Computed values

Q: What does optPBE-vdW give for hexagonal PtAg15 (P-6m2)?
A: The density of states within about 0.4 eV of the Fermi level is 0.298 states/eV per atom.

Task: estimate the r2SCANh result for monoclinic C12H8AuN5O3 (C2) ((001)-plane biaxial strain: -1.5%).
Answer: theoretical smallest direct gap 2.152 eV

Task: estimate the r2SCAN result for rhombohedral ZnGa2SnO6 (R3).
Answer: volume 11 Å³ per atom

Task: estimate the PBEsol result for tetragonal SnZn4SeTe4 (I4/mmm).
Answer: theoretical band gap 0.0 eV